Task: estimate the r2SCAN+D3(BJ)-ATM result for the point defect V_Se[0] (5-fold site) in CaLa2Se4 (P2/m, no. 10) (28-atom simulation cell, with respect to the elemental phases) (remark: doubtful: it includes the strain energy of another functional's geometry).
Answer: formation energy 5.10 eV

Q: What does SevenNet-0 (machine-learned potential) give for a neutral P vacancy in Ca2Rh3P (R-3m) (24-atom cell, from the pure elements)?
A: The formation energy is 3.59 eV.

Q: What does DFT (LDA) give for the point defect V_Zn[0] (site 2 of 6) in Mg3Zn8Ga (Cm, no. 8) (36-atom simulation cell, with respect to the elemental phases) (remark: doubtful: it includes the strain energy of another functional's geometry)?
A: The formation energy is 1.01 eV.

Task: estimate the DFT (r2SCAN) result for the point defect V_B[0] (9-fold site) in TaW2B4 (Immm, no. 71) (35-atom simulation cell, with respect to the elemental phases).
Answer: formation energy 0.26 eV

Q: What does DFT (r2SCAN) give for the point defect V_Pd[0] in ScPdGa4 (P2_1/m, no. 11) (24-atom simulation cell, with respect to the elemental phases)?
A: The formation energy is 1.63 eV.

Task: estimate the r2SCAN+rVV10 result for a neutral F interstitial in RbZn4As3 (P4/mmm) (32-atom cell, from the pure elements) (remark: doubtful: it includes the strain energy of another functional's geometry).
Answer: formation energy -2.70 eV

Q: What does SevenNet-l3i5+D3(BJ) (machine-learned potential) give for the point defect Al_Ga[0] (site 2 of 3) in Ga2AlP3 (P-4m2, no. 115) (48-atom simulation cell, with respect to the elemental phases)?
A: The formation energy is -0.39 eV.

Task: estimate the r2SCAN+D3(BJ) result for the point defect V_Hf[0] (site 3 of 3) in Hf3Ta3NbC7 (P1, no. 1) (28-atom simulation cell, with respect to the elemental phases).
Answer: formation energy 6.60 eV

Task: estimate the DFT (r2SCAN) result for the point defect Al_Ga[0] (site 1 of 3) in Ga3Al3N5P (Cm, no. 8) (36-atom simulation cell, with respect to the elemental phases).
Answer: formation energy -1.46 eV

Task: estimate the BEEF-vdW result for the point defect Cu_Mg[0] in MgPtCu4 (F-43m, no. 216) (24-atom simulation cell, with respect to the elemental phases).
Answer: formation energy 1.40 eV

Q: What does AM05 give for the point defect V_Hg[0] (next to 3 S and 1 Se) in CdHgSSe (P3m1, no. 156) (36-atom simulation cell, with respect to the elemental phases) (remark: doubtful: it includes the strain energy of another functional's geometry)?
A: The formation energy is 2.42 eV.

Q: What does PET-OMat-S (machine-learned potential) give for a neutral Al-on-Ti antisite in TiMoAuAl (Pmmm) (32-atom cell, from the pure elements)?
A: The formation energy is 0.38 eV.

Q: What does DFT-PBEsol give for the point defect C_i[0] in TaNi (P4/mmm, no. 123) (supercell size: 32 atoms, chemical potential limit: Ni-rich)?
A: The formation energy is 0.28 eV.

Q: What does DFT (r2SCAN) give for the point defect Li_i[0] in In8P7As (Pmmm, no. 47) (32-atom simulation cell, with respect to the elemental phases)?
A: The formation energy is -0.70 eV.

Q: What does DFT (LDA) give for a neutral Se-on-Ge antisite in Cu2HgGeSe2Te2 (Fmm2) (32-atom cell, from the pure elements) (remark: doubtful: it includes the strain energy of another functional's geometry)?
A: The formation energy is 1.30 eV.

Task: estimate the hybrid DFT (HSE06) result for the point defect P_N[0] (site 2 of 2) in Ga2Al2N3P (Cmm2, no. 35) (32-atom simulation cell, with respect to the elemental phases).
Answer: formation energy 1.12 eV

Q: What does r2SCAN+D3(BJ)-ATM give for the point defect Pd_Zn[0] in Pd8Zn2P (P4/mmm, no. 123) (44-atom simulation cell, with respect to the elemental phases)?
A: The formation energy is 1.04 eV.

Q: What does DFT (r2SCAN) give for the point defect V_In[0] in In4GaAs5 (I-4, no. 82) (40-atom simulation cell, with respect to the elemental phases)?
A: The formation energy is 3.94 eV.

Task: estimate the r2SCAN+D3(BJ) result for the point defect V_Ba[0] in BaP2O4H4 (Ccce, no. 68) (44-atom simulation cell, with respect to the elemental phases).
Answer: formation energy 12.05 eV

Task: estimate the hybrid DFT (HSE06) result for the point defect Y_i[0] in Y2Ni4CuAs3 (P-4m2, no. 115) (30-atom simulation cell, with respect to the elemental phases) (remark: doubtful: it includes the strain energy of another functional's geometry).
Answer: formation energy 3.36 eV

Task: estimate the AM05 result for the point defect V_Te[0] (site 1 of 2) in La6AsP2Te3 (P-1, no. 2) (36-atom simulation cell, with respect to the elemental phases) (remark: doubtful: it includes the strain energy of another functional's geometry).
Answer: formation energy 4.11 eV

Q: What does DFT (r2SCAN) give for the point defect Mg_Y[0] in Mg3Y3IrCuZn (P3, no. 143) (27-atom simulation cell, with respect to the elemental phases)?
A: The formation energy is 1.01 eV.

Q: What does hybrid DFT (HSE06) give for the point defect S_i[0] in Zr3NbS8 (R-3m, no. 166) (24-atom simulation cell, with respect to the elemental phases) (remark: doubtful: it includes the strain energy of another functional's geometry)?
A: The formation energy is 1.11 eV.

Q: What does DFT (r2SCAN) give for a neutral Cd vacancy in LiCdBO3 (P-6) (36-atom cell, from the pure elements)?
A: The formation energy is 5.34 eV.